First-principles data

Calculations on the (11-20) surface of Al5Sb4P (R3m) with r2SCAN+rVV10 yield an ionization energy of 5.19 eV.